a free-standing (111) film of 5 cation layers cut from monoclinic (P21/c) HfO2 (with 6 H2O taken up on each face per 49 Å² cell) was studied in r²SCAN on r²SCAN+rVV10 geometries (remark: the same calculation in r2SCAN+rVV10 missed its lab check), where its surface energy (mean of both faces, relative to the crystal and free H2O at 0 K) equals -0.6 J/m2 and its energy change from the bare film (per H2O taken up, negative if favorable) equals -1.071 eV.